First-principles data

crystal & symmetry & system & theory & remark & result & lab value \\
\hline
FeCo$_{4}$ & C2/m & (001) face, 5.3 Å film & PBE & - & work function 3.52 eV & - \\
W$_{4}$FeCoB$_{4}$ & C2/m & - & MACE-MPA-0 (machine-learned potential) & - & polycrystalline transverse sound velocity 3.782 km s⁻¹; elastic-constant Debye temperature T$_{D}$ 574.3 K & - \\
TiS & P$\bar{6}$m2 & (11$\bar{2}$0) face, 6.4 Å film & LDA & - & specific surface energy 2.10 J/m² & - \\
PtCdSb$_{3}$ & I4mm & nanosheet, 2 layers & PBE & doubtful & work function 4.38 eV & - \\
InAl3 & - & (0001) film, about 8 Å thick, with Cd for the outermost In & PBE & doubtful & average DOS within approximately ±0.2 eV of the Fermi level 0.565 states/eV per atom & - \\
ZrIr$_{3}$ & - & (111)-oriented film, about 9 Å thick & SCAN & - & work function 4.80 eV & - \\
Sc$_{2}$AlBiO$_{6}$ & R3 & - & PBE & - & mixing energy relative to Sc$_{3}$BiO$_{6}$ and Al$_{3}$BiO$_{6}$ in the R3 structure -8.424 meV atom⁻¹ & - \\
InGaN$_{2}$ & P3m1 & (11$\bar{2}$0) face, 6.7 Å film & HSE06@PBE & - & E$_{vac}$ − E$_{VBM}$ 6.17 eV & - \\
NiAl5 & P2/m & - & PBEsol & - & volume 14.6 Å³/atom & - \\
In$_{3}$Sn & Fm$\bar{3}$m & - & PBE+D3 & doubtful: the cell and its end members may not have kept one structure & mixing enthalpy (reference states: In and Sn, both in space group Im$\bar{3}$m) -36.01 meV atom⁻¹ & - \\
In$_{2}$AsSb & P4mm & $\mathrm{Ge_{As}}$ center (site 1 of 4), 1 in 8 & PET-MAD-S 1.6 (machine-learned potential) & - & substitution energy E$_{sub}$ 0.55 eV & - \\
In2Ga3AlP6 & Cm & - & MACE-MPA-0 (machine-learned potential) & - & G$_{VRH}$ 38.06 GPa; E$_{VRH}$ 98.16 GPa & - \\
W$_{3}$MoSe$_{6}$Te$_{2}$ & P$\bar{6}$m2 & neutral $\mathrm{W_{Se}}$ center (site 1 of 3), 36-atom cell & PBE & doubtful: the moment doesn't fit the electron count, so bands are partly filled on this k-mesh & computed HOMO-LUMO energy gap ΔE$_{HL}$ 0.000 eV & - \\
MoSSe & Cm & nanosheet, 2 layers & PBE+D3(BJ) & doubtful & E$_{vac}$ − E$_{VBM}$ 4.77 eV & - \\
Bi2Te3 & R-3m & sheet, 2 layers & PBE+D3(BJ) & - & conduction band minimum below the vacuum level 4.40 eV & Bi2Te3 (R-3m): electron affinity 5.2 eV \\
α-SnSe & Pnma & - & rev-vdW-DF2 & - & ΔE$_{f}$ -0.47 eV/atom & formation enthalpy -94.1 kJ/mol (298 K) \\
Al$_{2}$Cu & P$\bar{3}$m1 & (10$\bar{1}$0) face, 12.3 Å film & PBEsol & - & average nearest-neighbor distance 2.484 Å; vertical distance between the film's topmost and bottommost nuclei 11.05 Å; shortest interatomic distance 2.448 Å & - \\
NbMo$_{3}$C$_{2}$N$_{2}$ & P3m1 & $\mathrm{B_{C}}$ center (next to 6 Mo), 1 in 8 & r2SCAN & - & substitution energy E$_{sub}$ 0.32 eV & - \\
YCl & R$\bar{3}$m & nanosheet, 3 layers & PBE+D3(BJ) & - & cleaving energy 0.24 J/m² & - \\
3C-SiC & - & $\mathrm{Sb_{Si}}$ center, 1 in 16 & PBE & doubtful: it includes the strain energy of another functional's geometry & substitution energy E$_{sub}$ 4.15 eV & - \\
VCo$_{2}$NiSi$_{2}$ & Pmn2$_{1}$ & (100) face, 7.3 Å film & PBE & - & computed energy gap 0.00 eV & - \\
Al$_{3}$As$_{2}$Sb & Cm & - & PBE & - & cell parameter a 7.220 Å; length of lattice vector b 12.51 Å; lattice constant c 4.169 Å & - \\
YCu & Pm-3m & (110) surface, 7.3 Å film & PBEsol & - & computed energy gap 0.00 eV & bulk YCu (B2 (CsCl type), Pm-3m): band gap 0 eV (a metal, no gap) \\
TiBiRu$_{2}$O$_{6}$ & R3 & - & r2SCAN & - & net magnetic moment μ 0.10 Bohr magnetons per atom & - \\
Ag$_{2}$Ni$_{3}$Sn$_{2}$ & Cm & (010) face, 4.0 Å film & r²SCAN+rVV10 & - & average DOS within approximately ±0.2 eV of the Fermi level 0.858 states/eV per atom & - \\
Ga$_{3}$Al$_{2}$P$_{5}$ & Cm & - & PBEsol & - & computed largest spacing between adjacent energy levels near the Fermi level 1.375 eV; computed HOMO-LUMO energy gap ΔE$_{HL}$ 1.375 eV & - \\
GeSiO4 & C2 & N substituting for O (site 2 of 5), 6.25% N & PBE+D3(BJ) & - & net magnetic moment of the simulation cell (spin only) 1 μB; maximum local spin moment 0.527 μB & - \\
CaGe2 & P-3m1 & - & PBEsol & - & computed energy gap 0.00 eV & - \\
GaP & I$\bar{4}$m2 & $\mathrm{Ge_{Ga}}$ center, under +1.2% of biaxial strain in the (001) plane, 1 in 16 & PBE & - & cell parameter a 3.938 Å; lattice constant c 5.479 Å; average bond length at the dopant site (4 nearest neighbors) 2.443 Å; volume change per atom 0.502 % & - \\
rhombohedral MoB$_{2}$ & - & (11$\bar{2}$0) face, 9.1 Å film & r2SCAN & - & average DOS within approximately ±0.2 eV of the Fermi level 0.410 states/eV per atom & - \\
beta-Co & - & (111) face, 22.0 Å film & PBE & - & net magnetic moment μ 1.64 Bohr magnetons per atom & - \\
δ-MoN & P6$_{3}$mc & - & r²SCAN+SOC & - & average DOS within approximately ±0.4 eV of the Fermi level 0.376 states/eV per atom & - \\